DFT results

1. amorphous Al–O (40 at.% Al and 60 at.% O), substitutional Sc on the Al site (Sc_Al): HSE06 (remark: this method missed its lab check; a learned potential made the glass; only 2 of 6 sites gave a value) site-to-site standard deviation of the vertical transition level (+1 → 0) relative to the valence band maximum 0.63 eV
2. amorphous Si–N–O (40 at.% Si, 40 at.% N and 20 at.% O), interstitial H (Hᵢ): HSE06 (remark: this method missed its lab check in oxides; a learned potential made the glass; only 5 of 12 sites gave a value) site-to-site standard deviation of the vertical transition level (0 → +1) relative to the valence band maximum 0.52 eV, site-to-site standard deviation of the vertical transition level (0 → -1) relative to the valence band maximum 0.47 eV
3. amorphous Al–Hf–O (25 at.% Al, 12.5 at.% Hf and 62.5 at.% O), substitutional As on the Al site (As_Al): HSE06 (remark: this method missed its lab check; a learned potential made the glass; only 3 of 6 sites gave a value) site-to-site standard deviation of the vertical transition level (0 → -1) relative to the valence band maximum 0.37 eV
4. amorphous Hf–Si–N–O (18.2 at.% Hf, 18.2 at.% Si, 18.2 at.% N and 45.5 at.% O), O antisite on the N site (O_N): HSE06 (remark: this method missed its lab check in oxides; a learned potential made the glass; only 3 of 6 sites gave a value) site-to-site standard deviation of the vertical transition level (0 → +1) relative to the valence band maximum 0.38 eV
5. amorphous Ge2As3Se5, electrons trapped by the film itself: HSE06 (remark: this method missed its lab check; a learned potential made the glass; only 3 of 6 sites gave a value) site-to-site standard deviation of the vertical transition level (-2 → -1) relative to the valence band maximum 0.12 eV
6. amorphous In–Ga–Zn–O (14.3 at.% In, 14.3 at.% Ga, 14.3 at.% Zn and 57.1 at.% O), substitutional Se on the Ga site (Se_Ga): HSE06 (remark: this method missed its lab check; a learned potential made the glass) site-to-site standard deviation of the vertical transition level (+2 → +1) relative to the valence band maximum 0.19 eV, site-to-site standard deviation of the vertical transition level (0 → +1) relative to the valence band maximum 0.20 eV
7. amorphous La–Al–O (20 at.% La, 20 at.% Al and 60 at.% O), substitutional Ge on the Al site (Ge_Al): HSE06 (remark: this method missed its lab check; a learned potential made the glass) site-to-site standard deviation of the vertical transition level (0 → +1) relative to the valence band maximum 0.25 eV, site-to-site standard deviation of the vertical transition level (0 → -1) relative to the valence band maximum 0.23 eV, site-to-site standard deviation of the vertical transition level (-1 → 0) relative to the valence band maximum 0.28 eV
8. amorphous Si–O (33.3 at.% Si and 66.7 at.% O), substitutional H on the O site (H_O): HSE06 (remark: this method missed its lab check; a learned potential made the glass; HSE06 spreads holes too much in silica) site-to-site standard deviation of the vertical transition level (0 → +1) relative to the valence band maximum 0.18 eV, site-to-site standard deviation of the vertical transition level (0 → -1) relative to the valence band maximum 0.09 eV, site-to-site standard deviation of the vertical transition level (-1 → 0) relative to the valence band maximum 0.80 eV
9. amorphous ZrO2, Zn on Zr's site: HSE06 (remark: this method missed its lab check; a learned potential made the glass) site-to-site standard deviation of the vertical transition level (-1 → -2) relative to the valence band maximum 0.33 eV, site-to-site standard deviation of the vertical transition level (-2 → -1) relative to the valence band maximum 0.19 eV
10. amorphous Hf–Si–O (16.7 at.% Hf, 16.7 at.% Si and 66.7 at.% O), interstitial B (Bᵢ): HSE06 (remark: this method missed its lab check; a learned potential made the glass) site-to-site standard deviation of the vertical transition level (+2 → +3) relative to the valence band maximum 0.81 eV
11. amorphous AlN, Si on Al's site: HSE06 (remark: this method missed its lab check in oxides; a learned potential made the glass; only 3 of 6 sites gave a value) site-to-site standard deviation of the vertical transition level (-1 → 0) relative to the valence band maximum 0.35 eV
12. amorphous Hf–O (33.3 at.% Hf and 66.7 at.% O), interstitial Ag (Agᵢ): HSE06 (remark: this method missed its lab check; a learned potential made the glass; only 2 of 6 sites gave a value) site-to-site standard deviation of the vertical transition level (+2 → +3) relative to the valence band maximum 0.04 eV
13. amorphous Ti–O (33.3 at.% Ti and 66.7 at.% O), interstitial Cu (Cuᵢ): HSE06 (remark: this method missed its lab check; a learned potential made the glass; often inside a band) site-to-site standard deviation of the vertical transition level (+2 → +3) relative to the valence band maximum 0.11 eV
14. amorphous Ta–O (28.6 at.% Ta and 71.4 at.% O), substitutional Bi on the Ta site (Bi_Ta): HSE06 (remark: this method missed its lab check; a learned potential made the glass; only 3 of 6 sites gave a value) site-to-site standard deviation of the vertical transition level (+1 → 0) relative to the valence band maximum 0.88 eV, site-to-site standard deviation of the vertical transition level (0 → +1) relative to the valence band maximum 0.22 eV, site-to-site standard deviation of the vertical transition level (-3 → -2) relative to the valence band maximum 0.30 eV
15. amorphous Sr–Ti–O (20 at.% Sr, 20 at.% Ti and 60 at.% O), O self-interstitial (Oᵢ): HSE06 (remark: this method missed its lab check; a learned potential made the glass; only 3 of 6 sites gave a value; often inside a band) site-to-site standard deviation of the vertical transition level (0 → +1) relative to the valence band maximum 0.06 eV
16. amorphous La–O (40 at.% La and 60 at.% O), substitutional Se on the O site (Se_O): HSE06 (remark: this method missed its lab check; a learned potential made the glass) site-to-site standard deviation of the vertical transition level (+2 → +1) relative to the valence band maximum 0.10 eV, site-to-site standard deviation of the vertical transition level (+1 → 0) relative to the valence band maximum 0.10 eV, site-to-site standard deviation of the vertical transition level (0 → +1) relative to the valence band maximum 0.15 eV
17. amorphous Te–O (33.3 at.% Te and 66.7 at.% O), substitutional S on the O site (S_O): HSE06 (remark: this method missed its lab check; a learned potential made the glass) site-to-site standard deviation of the vertical transition level (+1 → 0) relative to the valence band maximum 0.10 eV, site-to-site standard deviation of the vertical transition level (-1 → 0) relative to the valence band maximum 0.45 eV
18. amorphous La–Hf–O (18.2 at.% La, 18.2 at.% Hf and 63.6 at.% O), substitutional Cl on the O site (Cl_O): HSE06 (remark: this method missed its lab check; a learned potential made the glass; only 2 of 6 sites gave a value) site-to-site standard deviation of the vertical transition level (0 → +1) relative to the valence band maximum 0.57 eV
19. amorphous Nb–O (28.6 at.% Nb and 71.4 at.% O), interstitial Cl (Clᵢ): HSE06 (remark: this method missed its lab check; a learned potential made the glass; often inside a band) site-to-site standard deviation of the vertical transition level (0 → +1) relative to the valence band maximum 0.23 eV